Computed values

With DFT (r2SCAN), we obtain for W₃Ta₃PtAg [Pmmm] ((001)-plane biaxial strain: -1.5%) a N(E) within ~0.2 eV of E_F of 0.754 states/eV per atom, an E_strained − E_unstrained of 8.737 meV per atom and a direction-averaged in-plane stress σ_ip (positive for tension) of -5.821 GPa. Calculations on Ru2NbN3 [P-3m1] with optB88-vdW (remark: doubtful) yield a N(E) within ~0.2 eV of E_F of 0.295 states/eV per atom. With DFT-PBEsol, we obtain for MgZrBi₂ [R3̄m] (under uniaxial strain of +0.5% in the [0001] direction) a N(E) within ~0.2 eV of E_F of 0.446 states/eV per atom, a mean Fermi speed of 4.862 10⁵ m/s, an E_strained − E_unstrained of 0.154 meV per atom and a uniaxial stress (tension positive) of 0.214 GPa. With DFT-PBE, we obtain for HfZrTi2N4 [Cm] (-1.5% uniaxial strain along [010]) a N(E) within ~0.2 eV of E_F of 0.383 states/eV per atom. Calculations on MoReSe₄ [P6̄m2] with rev-vdW-DF2 yield a N(E) within ~0.2 eV of E_F of 0.595 states/eV per atom, an electron spin polarization in an energy window around E_F of 9.28 % and a largest local spin magnetic moment μ_spin of 0.281 μ_B. With DFT-PBEsol, we obtain for IrCu [R3̄m] a N(E) within ~0.2 eV of E_F of 1.168 states/eV per atom and a mean Fermi speed of 3.659 10⁵ m/s. Calculations on InAlTe₂ [R3̄m] (under uniaxial strain of +2.4% in the [112̄0] direction) with DFT-PBEsol yield a N(E) within ~0.2 eV of E_F of 0.267 states/eV per atom, a mean Fermi speed of 6.788 10⁵ m/s, an E_strained − E_unstrained of 2.279 meV per atom and a uniaxial stress (tension positive) of 1.060 GPa. With SCAN, we obtain for TaSi₃C₂Ge₂ [P3m1] a N(E) within ~0.2 eV of E_F of 0.225 states/eV per atom. With DFT-PBE, we obtain for a sheet of SnZrS2Te2 (-0.75% biaxial strain in its plane) a N(E) within ~0.2 eV of E_F of 0.278 states/eV per atom, an E_strained − E_unstrained of 1.096 meV per atom and an average in-plane stress σ_2D (+ tensile, − compressive) of -0.515 N/m. With revTPSS, we obtain for LuYZrTa [Pmm2] (-1.5% biaxial strain in the (001) plane) a N(E) within ~0.2 eV of E_F of 1.137 states/eV per atom and a mean Fermi speed of 2.394 10⁵ m/s. With DFT (r2SCAN), we obtain for HfZrVN3 [P3m1] (remark: doubtful) a N(E) within ~0.2 eV of E_F of 0.493 states/eV per atom. Calculations on WP [P6₃/mmc] with DFT-PBEsol yield a N(E) within ~0.2 eV of E_F of 0.932 states/eV per atom and a total energy with respect to the WC structure type of 760.7 meV per atom. Calculations on CdPbS₂ [P4/mmm] (2 GPa) with DFT-PBE yield a N(E) within ~0.2 eV of E_F of 0.131 states/eV per atom. With revPBE, we obtain for Cu₃Sn [P6₃/mmc] a N(E) within ~0.2 eV of E_F of 0.251 states/eV per atom. Calculations on GdPtHgCd [F4̄3m] (under uniaxial strain of +2.4% in the [111] direction) with LDA+U yield a N(E) within ~0.2 eV of E_F of 0.570 states/eV per atom, a mean Fermi speed of 6.898 10⁵ m/s, an electron spin polarization in an energy window around E_F of 3.95 % and a largest local spin magnetic moment μ_spin of 6.940 μ_B. With LDA (VWN), we obtain for ZrMoS₄ [P6̄m2] (remark: doubtful) a N(E) within ~0.2 eV of E_F of 0.174 states/eV per atom. With DFT-PBEsol, we obtain for CuIn [P3m1] (with the lattice vectors of AgIn) a N(E) within ~0.2 eV of E_F of 0.394 states/eV per atom and a mean Fermi speed of 9.366 10⁵ m/s. Calculations on IrWO₅ [Amm2] ((001)-plane biaxial strain: +1.6%) with DFT (LDA) yield a N(E) within ~0.2 eV of E_F of 0.289 states/eV per atom. With DFT-PBEsol, we obtain for CdSnHg₂Se₄ [Pmmm] ((001)-plane biaxial strain: -1.5%) (remark: doubtful: the k-mesh, or the interpolation on it, may be too coarse) a N(E) within ~0.2 eV of E_F of 0.214 states/eV per atom. With optB88-vdW, we obtain for Ti₂PtPdSi₄ [Pm] a N(E) within ~0.2 eV of E_F of 0.432 states/eV per atom. Calculations on Pb2CoWS6 [Fm-3m] (at 8 GPa) with DFT-PBE (remark: doubtful) yield a N(E) within ~0.2 eV of E_F of 0.478 states/eV per atom and an electron spin polarization in an energy window around E_F of 16.82 %. Calculations on TiSi [Cmmm] with DFT-PBE yield a N(E) within ~0.2 eV of E_F of 0.567 states/eV per atom. Calculations on GeSiCSn [Pm] (-1.5% biaxial strain in the (010) plane, other dimensions held) with LAK yield a N(E) within ~0.2 eV of E_F of 0.286 states/eV per atom. With DFT-PBE, we obtain for PdNi₂ [P3̄m1] (under uniaxial strain of +2% in the [0001] direction) a N(E) within ~0.2 eV of E_F of 1.657 states/eV per atom, a mean Fermi speed of 2.582 10⁵ m/s, an electron spin polarization in an energy window around E_F of -76.40 % and a largest local spin magnetic moment μ_spin of 0.730 μ_B.